r2SCAN gives Sc2InSn2 in P4/mbm a unscreened plasma energy of free electrons of 3.37 eV, a least unscreened plasma energy over polarisations of 2.98 eV, a lowest plasmon of 13.52 eV, a sunlight absorbed by an opaque piece of 42 %, a daylight through a 10 nm film of 17 % and a width of hyperbolic range of 0.00 eV. r2SCAN predicts that La2MgIr4Ga3 in #115 has a unscreened plasma energy of free electrons of 3.42 eV, a least unscreened plasma energy over polarisations of 3.30 eV, a lowest plasmon of 13.70 eV, a sunlight absorbed by an opaque piece of 44 %, a daylight through a 10 nm film of 20 % and a width of hyperbolic range of 0.00 eV.